{"compound": "Ba2Pt4Ga3Al", "space_group": "P-4m2", "method": "DFT (r2SCAN)", "states at the Fermi level [per eV per atom]": 0.49}